| crystal | space group | case | functional | remark | result |
|---|---|---|---|---|---|
| elementary step NH3* → NH2* + H* on EtCp-covered Ru(10-15) (1.8 EtCp nm⁻²) | - | A = 1.69 nm² | optB88-vdW//rev-vdW-DF2 | the same calculation in rev-vdW-DF2 missed its lab check on clean surfaces' barriers | reaction barrier measured from the adsorbed reactant 0.96 eV; activation energy of the reverse reaction from the separately adsorbed products 1.65 eV |
| 4H-carborundum | - | Cl_C-Sc_Si associate, ground-state configuration in each charge state | DFT-HSE06 | not checked against measurements | (+2/+1) charge transition level above the VBM at -1.5% hydrostatic volume change 2.202 eV; (+2/+1) charge transition level above the VBM at +1.5% hydrostatic volume change 2.146 eV; Fermi level above EV at which the stable charge state changes between +2 and +1, with -2% biaxial strain in the (001) plane 2.143 eV; Fermi level above EV at which the stable charge state changes between +2 and +1, with +2% biaxial strain in the (001) plane 1.998 eV; ε(+2/+1) − E_VBM for the lowest-energy orientation under [100] uniaxial stress at -1% strain 2.108 eV; ε(+2/+1) − E_VBM for the lowest-energy orientation under [100] uniaxial stress at +1% strain 2.116 eV |
| cubic titanium(III) nitride (TiN) | Fm-3m, #225 | vacancy-mediated antimony diffusion, on the Ti sublattice, in a pair with one Ti vacancy | PBEsol on r²SCAN geometries | not checked against measurements | vacancy–solute binding energy, positive for attraction 0.41 eV |
| BF3 adsorbate on a clean InP(110) substrate | - | adsorbed as the whole molecule, 0.68 per square nanometre | r²SCAN+rVV10 | - | E_def,surf 0.25 eV; adsorbate deformation energy 1.53 eV; interaction term of the adsorption energy, with adsorbate and surface in their deformed geometries -2.63 eV; non-local dispersion part of the adsorption energy -0.20 eV; ΔZPE of adsorption -0.01 eV; highest normal-mode wavenumber of the adsorbate in the harmonic approximation 1206 cm⁻¹ |
| the gas-phase reaction Mo(MeCp)(CO)(NO) + SiF(OH)(OSiH3)2 → MoH(OSiF(OSiH3)2)(MeCp)(CO)(NO) | - | second reactant: a molecular model of a silanol beside a fluoride; surface modeled: silica | r²SCAN-D4//ωB97X-D3(BJ) | not checked against measurements; the path may end in a higher isomer of the product | ΔH of reaction at 298 K -139.4 kJ mol⁻¹ |
| h-boron nitride | P6_3/mmc, #194 | Si_B-v_N associate, at the measured lattice, charge -1, spin 1/2, about C2 symmetry, nucleus: N with 3 B at 1.40 to 1.44 Å, 2.76 Å from the atom with the most spin, mean of 2 alike | PBEsol on HSE06 geometries | - | isotropic part of the nitrogen-14 hyperfine tensor 3.18 MHz; axial part b of the ¹⁴N hyperfine interaction (A∥ = a_iso + 2b) 1.37 MHz; quadrupolar coupling constant CQ for nitrogen-14 0.75 MHz; spin density integrated over the atom's Voronoi cell 0.022 electrons |
| amorphous oxide with a metal composition of In:Ga:Zn = 3:2:1 | - | Ga atom (bonded to 5 O; 3.81 Å from the defect) at an O vacancy holding one H (charge -1; as H on metal; the missing O was bonded to 2 In, 1 Ga and 1 Zn; nearest metals Zn at 1.8 Å, Ga at 2.0 Å, In at 2.2 Å, In at 2.6 Å and In at 3.3 Å) | LAK on r²SCAN geometries | such values missed their lab check; a learned potential made the glass; it may ionize in a larger cell; metals trap two of the electrons, and in HSE06 such forms are almost never as stable as charge +1; includes a lasting rearrangement of the glass | ⁷¹Ga QCC (C_Q) -18.1 MHz |
| the gas-phase oxidative addition Ir(EtCp)(CO) + CH4 → IrH(EtCp)(CH3)(CO) | - | - | ωB97M-V//ωB97X-D3(BJ) | this method missed its lab check on activation energies; strong spin-orbit coupling is left out | transition-state enthalpy relative to the separated reactants at 298 K for the triplet pathway 144.0 kJ mol⁻¹ |
| rutile titanium(IV) oxide | P4_2/mnm, #136 | Ir_Ti, charge 0, spin 1/2, about C2h symmetry, nucleus: O with 3 Ti at 1.94 to 1.99 Å, 4.08 Å from the atom with the most spin, mean of 4 alike | DFT-HSE06 | - | ¹⁷O A-tensor eigenvalue of smallest magnitude -0.03 MHz; intermediate-magnitude principal value of the ¹⁷O hyperfine tensor -0.07 MHz; ¹⁷O principal hyperfine coupling constant (largest in magnitude) -1.85 MHz; core correction A1c to the ¹⁷O Fermi-contact hyperfine coupling 0.38 MHz |
| low quartz (silicon(IV) oxide) | - | Mg_Si-Sn_Si associate, ground-state configuration in each charge state | DFT-r2SCAN | not checked against measurements | lowest principal value of the defect elastic dipole, q = -2, Fermi energy at the valence-band maximum (expansion positive) 0.9 eV; elastic dipole tensor, middle principal component, q = -2, EF at VBM, positive if the defect expands the lattice 5.8 eV; P_max(q = -2, EF = E_VBM), largest eigenvalue of the elastic dipole tensor (positive = expansion) 11.5 eV |
| the reaction chd* → cyclo[CH2CHCHCHCHCH]* + H* on Ir(111) precovered with 1.9 (Cp) per nm² | - | 1.61 nm² cell, chd: 1,3-cyclohexadiene | optB88-vdW//rev-vdW-DF2 | the same calculation in rev-vdW-DF2 missed its lab check on clean surfaces' barriers; the layer has a lower arrangement that the search missed; any barrier to entering the layer is left out | transition-state energy referenced to the vapour-phase reactant -1.35 eV |
| MoO2I2* → MoO2I* + I* on Mo(321) precovered with 7.2 CO/nm² | - | A = 1.11 nm² | harmonic transition-state theory on RPBE//rev-vdW-DF2 | the saddle has no imaginary mode on a rigid slab; the surface itself rearranges; the layer rearranges into a higher form than its reference, and a lower one may exist; may be too fast, as any rise to the separated fragments isn't counted | log10(reaction probability per collision from the gas) at 300 °C, site blocking by the layer ignored 0.0 |
| GaN(0001) with an overlayer of Al2O3 | - | Al atom (bonded to 4 O at 1.74 to 1.80 Å; 2.5 Å from the defect's centre; 1.6 Å into the amorphous Al2O3 from the interface at the N face (000-1) of GaN) at an N vacancy (charge +3; 0.9 Å into the GaN from the interface at the N face (000-1) of GaN) in a stack | r²SCAN ΔSCF on HSE06 geometries | atoms' shifts narrowly missed their lab check; one small model of the interface; the glass has partly ordered; the frozen core made Al's shifts 12% off in test molecules | ΔBE (Al 2p, same atom, with defect minus without) 1.31 eV |
| amorphous Ga-Zn oxide (Ga:Zn = 1:2) | - | Ga atom (neighbours O at 1.82, 1.88 and 1.89 Å; H at 1.57 Å; nearest metal Zn at 3.15 Å; 1.57 Å from the defect) at interstitial H (charge -1; as H on metal; nearest metals Ga at 1.6 Å, Zn at 2.9 Å, Zn at 3.1 Å, Ga at 3.2 Å and Zn at 3.4 Å) | HSE06 ΔSCF on r²SCAN geometries | not checked against measurements; a learned potential made the glass; usually not the lowest form at this charge; without the cell's charged background, about 0.2 eV higher per unit of positive charge | gallium 2p core-level binding energy minus its mean value in the film without defects -0.55 eV |
| the reaction HfNF* → HfN* + F* on Hf/N-terminated HfN(100) | - | - | harmonic transition-state theory on RPBE//rev-vdW-DF2 | - | decadic logarithm of the forward rate coefficient in s⁻¹ at 200 °C 0.9; decadic logarithm of the forward rate coefficient in s⁻¹ at 300 °C 2.9; decadic logarithm of the forward rate coefficient in s⁻¹ at 400 °C 4.4; log10 of the reverse reaction rate per site in s⁻¹ at unit coverages and 300 °C 4.9 |
| amorphous In-Ga-Zn oxide (In:Ga:Zn = 1:3:6) | - | Ga atom (bonded to 4 O; 3.65 Å from the defect) at an O vacancy holding two H (charge 0; as two H on metals; the missing O was bonded to 1 Ga and 3 Zn; nearest metals Ga at 1.6 Å, Zn at 2.1 Å, Zn at 2.2 Å, Zn at 2.7 Å and Zn at 3.4 Å) | DFT-r2SCAN | not checked against measurements; a learned potential made the glass; with the core hole its sign may differ | initial-state gallium 1s core-electron binding energy minus its mean value in the film without defects 0.04 eV; initial-state contribution to the Ga 1s binding energy shift, referenced to the same atom with no defect present -0.03 eV |